Simulation summary

## AgAlO₂ in R3̄m, no. 166
MACE-MPA-0 (machine-learned potential) results
wavenumber of the lowest-lying optical phonon at the Brillouin zone centre (negative if imaginary): -37.58 cm-1

## RuAl2 in I4/mmm, +2% uniaxial strain along [100], other dimensions held
PBEsol results
wavenumber of the lowest-lying optical phonon at the Brillouin zone centre (negative if imaginary): 242.6 cm-1

## In₂SSe in R3m, no. 160
PBE+D3(BJ) results
wavenumber of the lowest-lying optical phonon at the Brillouin zone centre (negative if imaginary): 42.00 cm-1

## O₃Sc₂ in R3̄c, no. 167, -3% uniaxial strain along [1-100], other dimensions held
rigid-ion Morse (force field) results
wavenumber of the lowest-lying optical phonon at the Brillouin zone centre (negative if imaginary): 273.4 cm-1

## Sb₂SeTe₂, nanosheet, +4.8% biaxial strain in its plane
PET-MAD-S 1.6 (machine-learned potential) results
wavenumber of the lowest-lying optical phonon at the Brillouin zone centre (negative if imaginary): 39.92 cm-1

## Al₂LiPt in Fm3̄m, no. 225
PET-OMAD-S (machine-learned potential) results
wavenumber of the lowest-lying optical phonon at the Brillouin zone centre (negative if imaginary): 191.5 cm-1

## Cl₂Co, nanosheet, +2% uniaxial strain in its plane, at right angles to a shortest lattice vector, other dimensions held
PBE results
wavenumber of the lowest-lying optical phonon at the Brillouin zone centre (negative if imaginary): 146.6 cm-1

## HfIN, nanosheet, -2% biaxial strain in its plane
PBEsol results
wavenumber of the lowest-lying optical phonon at the Brillouin zone centre (negative if imaginary): 61.87 cm-1

## Te2MoO9 in Cmmm
SevenNet-l3i5 (machine-learned potential) results
wavenumber of the lowest-lying optical phonon at the Brillouin zone centre (negative if imaginary): -268.2 cm-1

## Ir₂PdPtSi₄ in Pm, no. 6
PET-OMat-S (machine-learned potential) results
wavenumber of the lowest-lying optical phonon at the Brillouin zone centre (negative if imaginary): 65.32 cm-1

## AsBi₅Se₃Te₃ in P3m1, no. 156
SevenNet-0+D3(BJ) (machine-learned potential) results
wavenumber of the lowest-lying optical phonon at the Brillouin zone centre (negative if imaginary): 15.56 cm-1

## Hg₂SeTe in P4̄m2, no. 115
PBE results
wavenumber of the lowest-lying optical phonon at the Brillouin zone centre (negative if imaginary): 14.89 cm-1

## Mg₂STe in P4̄m2, no. 115
PBE results
wavenumber of the lowest-lying optical phonon at the Brillouin zone centre (negative if imaginary): 89.14 cm-1

## CaHf₂O₆Sr in I4̄2m, no. 121
MACE-MPA-0 (machine-learned potential) results
wavenumber of the lowest-lying optical phonon at the Brillouin zone centre (negative if imaginary): -127.3 cm-1

## Cr₃FeSi₄ in R3, no. 146
MACE-MPA-0 (machine-learned potential) results
wavenumber of the lowest-lying optical phonon at the Brillouin zone centre (negative if imaginary): 143.4 cm-1

## N₂OSi₂ in Cmc2₁, no. 36, -2% biaxial strain in the (001) plane
PBEsol results
wavenumber of the lowest-lying optical phonon at the Brillouin zone centre (negative if imaginary): 195.3 cm-1
mean clamped-ion dielectric constant: 3.428
long-wavelength index of refraction (isotropic average): 1.852
measured: unstrained N2OSi2 (sinoite, Cmc21): refractive index 1.74 (at 589 nm, least principal value)

## CdS₂Zn in R3m, no. 160
WC results
wavenumber of the lowest-lying optical phonon at the Brillouin zone centre (negative if imaginary): 50.73 cm-1

## cubic BaZrO3 in Pm-3m, started as Amm2
PBE results
wavenumber of the lowest-lying optical phonon at the Brillouin zone centre (negative if imaginary): 98.93 cm-1
mean clamped-ion dielectric constant: 4.877
long-wavelength index of refraction (isotropic average): 2.208
birefringence Δn (ne − no): 0.000
measured: electronic permittivity 4

## BiLiO₃ in R3̄, no. 148
MACE-MPA-0 (machine-learned potential) results
wavenumber of the lowest-lying optical phonon at the Brillouin zone centre (negative if imaginary): 81.95 cm-1

## C₄HfNb₂Ti in C2/m, no. 12
MACE-MPA-0 (machine-learned potential) results
wavenumber of the lowest-lying optical phonon at the Brillouin zone centre (negative if imaginary): 140.2 cm-1

## GeO₄W in Cmmm, no. 65
AM05 results
wavenumber of the lowest-lying optical phonon at the Brillouin zone centre (negative if imaginary): 89.74 cm-1

## NbP in I4₁md, no. 109, at 2.5 GPa
PBEsol results
wavenumber of the lowest-lying optical phonon at the Brillouin zone centre (negative if imaginary): 184.0 cm-1

## As₂Ba₃La in Immm, no. 71
MACE-MPA-0 (machine-learned potential) results
wavenumber of the lowest-lying optical phonon at the Brillouin zone centre (negative if imaginary): 38.25 cm-1

## fluorite-type In₂Pt, +1% biaxial strain in the (001) plane
PBEsol results
wavenumber of the lowest-lying optical phonon at the Brillouin zone centre (negative if imaginary): 132.9 cm-1